{"formula": "gas-phase dissociation HNEtMe⁺ → CH3NHCHCH3⁺ + H", "case": "parent molecule: ethylmethylamine", "xc": "ωB97M-V//ωB97X-D3(BJ)", "remark": "not checked against measurements", "dissociation energy at 0 K [eV]": 1.05}
{"formula": "elementary step SiF(CH3)2* + * → Si(CH3)2* + F* on Mo(110)", "xc": "RPBE//rev-vdW-DF2", "remark": "not checked against measurements", "reaction energy (each species adsorbed separately) [eV]": 0.13}
{"formula": "Zr5Pb3", "sg": "#193", "case": "r2SCAN-optimized geometry", "xc": "PBEsol + Boltzmann transport with a constant relaxation time", "remark": "the same calculation in r2SCAN missed its lab check on Hall coefficients for a constant mean free path; a component's sign depends on the scattering that is assumed", "ordinary weak-field Hall coefficient at 295 K (negative if electron-like) (field along a) [×10⁻¹⁰ m³/C]": 0.644, "ordinary weak-field Hall coefficient at 295 K (negative if electron-like) (field along c) [×10⁻¹⁰ m³/C]": 14.3, "ordinary weak-field Hall coefficient at 295 K (negative if electron-like) (averaged over directions) [×10⁻¹⁰ m³/C]": 5.21}
{"formula": "Te-I", "case": "Cl_i, chemical potentials referenced to the elemental phases", "xc": "r²SCAN+rVV10 with HSE06 band edges", "remark": "an unsure finite-size correction; a lower state may be missing; not converged with the cell's size; not checked against measurements", "formation energy with Fermi level in mid gap [eV]": 0.49, "most stable charge with Fermi level in mid gap [e]": 1}
{"formula": "bare (111)-oriented iridium surface", "case": "surface Ir atom (bonded to 9 Ir, and to 2 N of the adsorbate; 0.3 Å above the adsorbate-free surface's top heavy atom) beside the adsorbed product of the step N2H4 → NH2* + NH2* (N2H4 dissociates at its N-N bond), coverage = 0.98/nm2", "xc": "r²SCAN on r²SCAN+rVV10 geometries", "remark": "the product may have lower forms", "Bader charge of Ir (ground state) [e]": 0.32, "Bader charge of Ir (with the core hole, counting its charge) [e]": 0.16}
{"formula": "S segregant at the coincidence interface between Mo(110) and β-Si3N4(0001)", "case": "one solute per 1.05 nm² of interface, lattice-matched at 15:2 surface cells with a 19.5° twist, mismatch strain of 3.6% and 1.5% taken up by Si3N4", "xc": "RPBE", "remark": "the same calculation in r2SCAN missed its lab check; an idealized interface, with no sites tried inside the Si3N4; the fracture surfaces are metastable; includes a transfer of charge that parted faces wouldn't have", "Rice-Wang change in the work of separation per solute atom (negative if embrittling) (solute on the Si3N4 fracture surface) [eV]": -0.41}
{"formula": "N(CH3)2 transfer from adsorbed Al(N(CH3)2) to the W(110) surface leaving a bare Al adatom", "xc": "optB88-vdW//rev-vdW-DF2", "remark": "the same calculation in rev-vdW-DF2 missed its lab check", "activation barrier from the adsorbed reactant [eV]": 0.54}
{"formula": "fcc Cu(100) with 0.5 ML of Cu adatoms on random lattice sites", "case": "average of 2 samples, 102 Å² surface supercell", "xc": "r²SCAN + Boltzmann transport", "remark": "this method missed its lab check", "diffuseness 1 - p of electron scattering (share of drift momentum lost, 0 if specular)": 0.510, "added resistivity times thickness per surface of a thick film [μΩ cm nm]": 5.82}